Crystal & Symmetry & System & Method & Remark & Result \\
\hline
monoclinic Br1 C5 Cl3 O1 S1 & P2$_{1}$/c, monoclinic & - & DFT (LDA) & - & average electron effective mass 3.63 m0 \\
monoclinic Au2 Co2 O6 Te1 & C2/m, monoclinic & under biaxial strain of +1.5% in the (010) plane & DFT-PBEsol & - & calculated electronic band gap 0.00 eV \\
orthorhombic Ga2 Hf1 Mg1 Pt4 & Amm2, orthorhombic & - & DFT-PBEsol & - & E$_{f}$ -0.83 eV per atom \\
Zr6RuSi2 & P-62m & - & DFT-PBEsol & - & cell volume per atom 19.1 A^3/atom \\
orthorhombic Ag1 Au3 Cr2 Ni2 & Fmmm, orthorhombic & - & r²SCAN+rVV10 & - & E$_{f}$ 0.09 eV per atom \\
monoclinic Pt$_{3}$Si & - & under biaxial strain of -1% in the (100) plane & DFT-r2SCAN & - & first-shell Si bond distance (max.) 2.532 Å; strain along the (100) plane normal 1.154 % \\
tetragonal Hf1 Rb4 Se4 & I$\bar{4}$2m, tetragonal & under biaxial strain of +2.25% in the (001) plane & MACE-MPA-0 (machine-learned potential) & - & energy relative to the unstrained structure 4.235 meV/atom; average in-plane stress (tensile positive) 0.589 GPa \\
rhombohedral Mg6 S3 Se2 Te1 & R3m, rhombohedral & - & DFT-PBEsol & - & E$_{f}$ -1.22 eV per atom \\
Cu2SiSe3 & Cmc21 & - & DFT-PBEsol & - & energy at which optical absorption first reaches 10 per micrometre 1.518 eV; reflectance R at λ = 589 nm 36.54 %; optical constant n at 589 nm 3.785; k (589 nm) 0.981; optical constant n at 193 nm 2.298; k (193 nm) 1.847 \\
cubic Cu1 O3 V1 & Im$\bar{3}$, cubic & under biaxial strain of +0.8% in the (111) plane & DFT-PBEsol & - & cell volume per atom 9.4 A^3/atom \\
tetragonal Ca1 Mn1 Sb2 & P4/nmm, tetragonal & +3% biaxial strain parallel to (001), zero out-of-plane strain & DFT-PBEsol & - & calculated electronic band gap 0.00 eV \\
tetragonal O4 Pb2 V1 & I4/mmm, tetragonal & - & PBEsol+DMFT & - & calculated electronic band gap 0.00 eV \\
tetragonal Cd1 Hf1 & P4/nmm, tetragonal & in the unit cell of HfAg & DFT-PBEsol & - & mean NN distance 2.872 Å; avg. NN distance at the Cd site (14 neighbors) 3.079 Å \\
wolframite-type MgMoO$_{4}$ & - & - & DFT-PBEsol & - & optical transition energy (median) 5.526 eV \\
monoclinic Ag2 Cd1 S2 Se2 Si1 & C2, monoclinic & ε_[010] = -1.6%, uniaxial & DFT-PBEsol & - & directionally averaged hole effective mass (harmonic mean) 0.968 m0; energy relative to the unstrained structure 0.559 meV/atom; applied uniaxial stress (σ > 0 for tension) -0.452 GPa \\
monoclinic Cu4 S1 Se1 Si2 Te4 & Cm, monoclinic & - & PET-OMAD-S (machine-learned potential) & without LO-TO splitting & ω$_{max}$(Γ) 349 1/cm \\